First-principles data

According to optB88-vdW//rev-vdW-DF2, atomic H adsorbed on Al/Sc-terminated Al3Sc(111) precovered with 2.5 (MeCp) per nm² (2.03 nm² surface supercell) (remark: the same calculation in rev-vdW-DF2 missed its lab check on clean surfaces; the surface itself rearranges; may include a further rebuilding of the surface) has a H$_{2}$(g)-referenced formation energy of -0.35 eV. At the RPBE level, cubic Nb (space group Im-3m) (under (110)[001] shear, all other stress components relaxed) (remark: the same calculation in r2SCAN missed its lab check; in r2SCAN an instability sets in before the peak) shows an ideal shear strength (ISS) taken as the first peak in true stress of 15.2 GPa. According to PBEsol, the band of the symmetric C-H stretch of CH3 bonded to C (mixed with the symmetric C-H stretch of CH2 bonded to C and N; 2 modes per cell) at the reacting site after the step O-SiMe3* + SiH2(NEt2)2 → O-SiH2(NEt2)* + SiMe3(NEt2) (earlier: SiMe3(NMe2) binds at O-H and loses NMe2 as HNMe2) on α-cristobalite SiO2(101) with 4.9 single silanols per nm² (1.6 nm² cell) (remark: not checked against measurements; the product may have lower forms; rough, from few k-points) has an infrared intensity per cell, sum of the two in-plane polarizations of 14 km/mol. According to LAK on r2SCAN geometries, an O atom (bonded to 2 In and 2 Zn at 1.96 to 2.25 Å) in indium zinc oxide (amorphous, 1 In per 2 Zn) (pristine, quenched model 5) (remark: such values missed their lab check; a learned potential made the glass) has a ¹⁷O quadrupolar coupling constant C_Q of -3.39 MHz. At the r2SCAN on HSE06 geometries level, $\mathrm{Fe_{i}}$ in zinc-blende GaAs (charge +2, spin 2, about C3v symmetry, nucleus: Ga with 4 As at 2.43 to 2.55 Å, 5.02 Å from the atom with the most spin, mean of 3 alike) (remark: the isotropic part lacks core polarization; in a test radical the isotropic part was over 25% off the all-electron value) shows a ⁶⁹Ga isotropic hyperfine coupling of 1.83 MHz and a dipolar hyperfine coupling T(⁶⁹Ga) (A∥ = A$_{iso}$ + 2T) of 2.20 MHz. According to RPBE on r2SCAN geometries, Bi migration by the vacancy mechanism in TaN (space group P-6m2) (on Ta's site, paired with a vacancy of Ta, rich limits set by the pure elements or spontaneous vacancies, ignoring other compounds) (remark: the same calculation in r2SCAN missed its lab check; a structure wasn't relaxed in its final electronic state; diffusion in real samples may be far faster) has an activation energy of diffusion with equilibrium vacancies, Ta-rich of 5.86 eV and an activation energy of diffusion with equilibrium vacancies, N-rich of 3.97 eV. At the PBEsol on HSE06 geometries level, $\mathrm{Pt_{In}}$ in cubic InP (space group F-43m) (charge +1, spin 1, about Cs symmetry, nucleus: In with 4 P at 2.55 to 2.60 Å, 4.15 Å from the atom with the most spin, mean of 2 alike) (remark: the ground state is unsure; the isotropic part lacks core polarization) shows an isotropic part of the ¹¹⁵In hyperfine interaction of 34.7 MHz and an anisotropic ¹¹⁵In hyperfine interaction constant b (A∥ = a + 2b) of 4.50 MHz. According to HSE06, an N atom (bonded to 2 Si at 1.66 to 1.71 Å with an angle of 151°; 2.8 Å from the defect's centre; 1.4 Å into the amorphous Si3N4 from the interface at the N face (000-1) of Al0.25Ga0.75N) at an N dangling bond (backed by two Ga and one Al) (charge -1; 0.7 Å into the Al0.25Ga0.75N from the interface at the N face (000-1) of Al0.25Ga0.75N) in a stack of Si$_{3}$N$_{4}$ on polar Al$_{0.25}$Ga$_{0.75}$N surfaces (remark: one small model of the interface; the defect has rebonded away from its first site) has an IAO partial charge on N in the ground state of -1.18 e. According to rev-vdW-DF2, a 0°-aligned GaS bilayer with one layer shifting laterally from AbbA BccB to AbbA CaaC registry (+4% equibiaxial strain, bottom-up stacking notation, uppercase anions) (remark: not checked against measurements) has a shear domain wall energy (Frenkel-Kontorova model) of 0.702 eV/nm, a line energy of a tensile domain wall in the Frenkel-Kontorova model of 1.079 eV/nm and a tensile domain wall width (Frenkel-Kontorova model) of 5.77 nm. According to r2SCAN, a Si vacancy with added H near the interface of amorphous SiO$_{2}$ on amorphous InGaZnO$_{4}$ (1.8 angstroms inside the SiO$_{2}$ (amorphous) from interface 1) (remark: one site in one model; a metastable level in HSE06; includes a wider rearrangement of the stack; the same calculation in HSE06 missed its lab check) has an ε(+1/0) − E$_{VBM}$, a-InGaZnO$_{4}$ of 1.19 eV and an ε(0/-1) − E$_{VBM}$, a-InGaZnO$_{4}$ of 0.96 eV. At the B3LYP-D4/C-PCM with no outer waters level, [ZnBr$_{2}$(H$_{2}$O)$_{2}$] in aqueous solution (T-4 geometry, singlet spin state) shows a d(O–H) of the most positively charged hydrogen of 0.973 Å, a zero-point energy correction of 132.5 kJ mol⁻¹ and a coordination number of Zn of 4. According to optB88-vdW on rev-vdW-DF2 geometries, an ordered monolayer of the thiol C7H8S (R-SH → RS* + H*, R = benzyl, H* on a surface anion) on pristine m-ZrO$_{2}$(-111) (remark: not checked against measurements; a small difference, which magnifies errors; at one density or more, protons moved, so the layer isn't quite the equation's product) has a differential reaction energy per molecule from 2.25 to 4.51 molecules/nm² (negative = favorable) of -1.3 eV. At the r2SCAN level, cubic CoAl intermetallic (space group Pm-3m) ((100) biaxial tension, equal in-plane strains, zero out-of-plane normal stress) (remark: run without spin, though a magnetic state lies lower at the highest stress; past the first instability in r2SCAN) shows a separation r(Co–Co) of the neighboring atoms pulled apart most when biaxially strained by 6% of 2.989 Å, a separation r(Co–Co) of the neighboring atoms pulled apart most when biaxially strained by 8% of 3.045 Å, a separation r(Co–Co) of the neighboring atoms pulled apart most when biaxially strained by 10% of 3.102 Å, a separation r(Co–Co) of the neighboring atoms pulled apart most when biaxially strained by 12% of 3.158 Å, a separation r(Co–Co) of the neighboring atoms pulled apart most when biaxially strained by 14% of 3.215 Å and a separation r(Co–Co) of the neighboring atoms pulled apart most when biaxially strained by 16% of 3.271 Å. At the LAK on r2SCAN geometries level, GaP (F-43m) with Ge on 3.12% of the Ga sites (7.7×10²⁰ cm⁻³) (periodic array of neutral dopants, at the undoped r2SCAN lattice, no spin-orbit coupling) (remark: not checked against measurements; its carriers are neither clearly free nor bound) shows a height of the L valley above the bottom of the conduction band in the pure host of 0.230 eV and a conduction valley offset ΔE$_{Γ}$ from the band edge (undoped host) of 0.665 eV. According to r2SCAN, ZB AlN:Ti,C (8.33% of cations replaced by Ti, 8.33% of anions by C) (fully relaxed Al$_{44}$Ti$_{4}$C$_{4}$N$_{44}$ supercell, one special quasi-random structure) (remark: not checked against measurements) has a relative energy with respect to the wurtzite phase of 49.6 meV per formula unit. At the r2SCAN+rVV10 level, zinc blende Al0.75Sc0.25N with Mg on 2.08% of the cation sites and Hf on 2.08% of the cation sites (stress-free, one quasi-random Al34Sc12HfMgN48 cell) (remark: not checked against measurements) shows an a lattice parameter of 4.508 Å.